Simulation summary

When a substrate-free Hf0.5Zr0.5O2 film with a thickness of 8 cation layers, cut parallel to the (011) plane of the polar Pca21 crystal (P ∥ c, alternating Hf/Zr planes, ε_biaxial = -3%, clean) is calculated with r2SCAN+rVV10 (remark: not checked against measurements; it may have no barrier to the lower form; only metastable; the k-mesh can miss a band edge), the ionization potential of the positively poled surface is 5.07 eV, the IP (P⁻ surface) is 6.52 eV, the electron affinity of the positive polar surface is 3.23 eV, the electron affinity (EA) on the face with negative polarisation charge is 4.68 eV and the calculated band gap (counting any surface states) is 1.84 eV.
We ran one-shot HSE06 on r2SCAN+rVV10 orbitals and geometries on an unsupported (100) nanosheet of 8 cation layers taken from cubic rock-salt MgO (Fm-3m) (2×2 supercell, 4 HF adsorbed on each surface per 35 Å² cell) (remark: this method missed its lab check; sensitive to the arrangement of H; the k-mesh can miss a band edge) and found that its ionization energy from the bulk VBM averaged over both surfaces is 6.26 eV.
We ran one-shot HSE06 on r2SCAN+rVV10 orbitals and geometries on a free-standing (101) film of 6 cation layers cut from tetragonal (P42/nmc) ZrO2 (indexed on a 3.6 × 3.6 × 5.2 Å cell, bare, doped with 2 Ga for Zr and 1 O vacancy per 45 Å² cell, dopants in the second cation layer) (remark: not checked against measurements; the k-mesh can miss a band edge) and found that its ionization energy (IE) on the side nearer the dopant atoms is 7.69 eV, its VBM depth below the far-side vacuum level is 7.89 eV, its electron affinity of the surface near the dopants is 2.31 eV, its electron affinity Eea of the film face away from the dopants is 2.52 eV and its calculated band gap (counting any surface states) is 5.37 eV.
We ran r2SCAN+rVV10 on a substrate-free HfO2 film with a thickness of 6 cation layers, cut parallel to the (001) plane of the polar Pca21 crystal (c-polar, 1×2 cell, 2 OH⁻ on the +P face and 2 H⁺ on the −P face, 1 Al-for-Hf and 1 F-for-O per 52 Å² cell, dopants placed mid-slab) (remark: not checked against measurements; sensitive to the arrangement of H; the k-mesh can miss a band edge) and found that its IP (P⁻ surface) is 7.39 eV, its electron affinity of the positive polar surface is 2.39 eV and its electron affinity (EA) on the face with negative polarisation charge is 2.97 eV.
We ran r2SCAN+rVV10 on an unsupported (211) nanosheet comprising 5 cationic layers of antipolar Pbca-HfO2 (indices for (a, b, c) = (10.0, 5.2, 5.0) Å, 3 HF(ads) per 89 Å² on each side) (remark: the same calculation in HSE06 missed its lab check; sensitive to the arrangement of H; the k-mesh can miss a band edge) and found that its ionization energy from the bulk VBM averaged over both surfaces is 8.04 eV.
When a free-standing (101) slab of tetragonal (P42/nmc) Hf0.5Zr0.5O2 with 6 cation layers (indexed on a 3.6 × 3.6 × 5.2 Å cell, Hf and Zr in alternate planes, 1×2 cell, bare, doped with 2 La for Hf and 1 O vacancy per 90 Å² cell, dopants in the outermost cation layer at the face with the lower vacuum level before doping) is calculated with one-shot HSE06 on r2SCAN+rVV10 orbitals and geometries (remark: not checked against measurements; the k-mesh can miss a band edge), the IE at the face with the higher vacuum level in the undoped film is 8.02 eV, the ionisation energy at the face with the lower vacuum level before doping is 7.31 eV, the electron affinity on the side that had the higher vacuum level in the undoped film is 2.18 eV, the EA at the face with the lower vacuum level prior to doping is 1.48 eV and the calculated band gap (counting any surface states) is 5.84 eV.
We ran r2SCAN+rVV10 on an unsupported 6-cation-layer ZrO2 (001) slab cleaved from the monoclinic P21/c phase (2×1 cell, bare faces, 2 lutetium in place of zirconium and 1 oxygen vacancy per 54 Å² cell, dopants in the first cation layer from the surface) (remark: not checked against measurements; the k-mesh can miss a band edge; 4f levels left out) and found that its ionization energy (IE) on the side nearer the dopant atoms is 6.87 eV, its VBM depth below the far-side vacuum level is 7.75 eV, its electron affinity of the surface near the dopants is 2.95 eV, its electron affinity Eea of the film face away from the dopants is 3.83 eV and its calculated band gap (counting any surface states) is 3.91 eV.
When a free-standing (001) film of 6 cation layers cut from polar orthorhombic (Pca21) ZrO2 (polar axis c, 1×2 cell, with 2 × (OH⁻ added on the positive face and H⁺ added on the negative face), doped with 1 La for Zr and 1 interstitial H per 53 Å² cell, dopants in the middle layers) is calculated with r2SCAN+rVV10 (remark: not checked against measurements; sensitive to the arrangement of H; the k-mesh can miss a band edge), the ionization potential of the positively poled surface is 6.81 eV, the IP (P⁻ surface) is 6.95 eV, the electron affinity of the positive polar surface is 2.86 eV, the electron affinity (EA) on the face with negative polarisation charge is 3.00 eV and the calculated band gap (counting any surface states) is 3.95 eV.
We ran one-shot HSE06 on r2SCAN+rVV10 orbitals and geometries on a free-standing (001) film of 6 cation layers cut from brookite (Pbca) TiO2 (indexed on a 9.2 × 5.4 × 5.1 Å cell, with 1 × (O replaced by 2 Cl) on each face per 50 Å² cell) (remark: not checked against measurements; the k-mesh can miss a band edge) and found that its ionisation energy I (mean of top and bottom faces) is 9.21 eV.
When a free-standing (111) film of 6 cation layers cut from polar orthorhombic (Pca21) ZrO2 (polar axis c, 1×2 cell, with 2 × (OH⁻ added on the positive face and H⁺ added on the negative face), doped with 1 Si for Zr per 92 Å² cell, dopants in the outermost cation layer at the polarization's positive face) is calculated with r2SCAN+rVV10 (remark: not checked against measurements; includes a lasting rearrangement of the host; sensitive to the arrangement of H; the k-mesh can miss a band edge), the ionization potential of the positively poled surface is 6.37 eV, the IP (P⁻ surface) is 6.31 eV, the electron affinity of the positive polar surface is 2.60 eV, the electron affinity (EA) on the face with negative polarisation charge is 2.53 eV and the calculated band gap (counting any surface states) is 3.78 eV.
We ran one-shot HSE06 on r2SCAN+rVV10 orbitals and geometries on a substrate-free ZrO2 film with a thickness of 6 cation layers, cut parallel to the (101) plane of the polar Pca21 crystal (polar axis along c, 3 H2O adsorbed on each surface and 1 H⁺ transferred from the positive to the negative surface per 37 Å² cell) (remark: not checked against measurements; sensitive to the arrangement of H; the k-mesh can miss a band edge) and found that its ionization potential of the positively poled surface is 6.30 eV, its electron affinity of the positive polar surface is 0.88 eV and its electron affinity (EA) on the face with negative polarisation charge is 1.21 eV.
We ran r2SCAN+rVV10 on a free-standing 4-cation-layer (10-10) slab of hexagonal P-3m1 La2O3 (indexed using lattice parameters 3.9, 3.9 and 6.1 Å, 2×1 simulation cell, 2 H2O per 48 Å² added to each of the two surfaces) (remark: the same calculation in HSE06 missed its lab check; sensitive to the arrangement of H; the k-mesh can miss a band edge) and found that its bulk-based ionization potential (IP) of the surface with higher E_vac is 5.58 eV and its ionisation energy from the bulk band edge (face with the lower vacuum level) is 5.36 eV.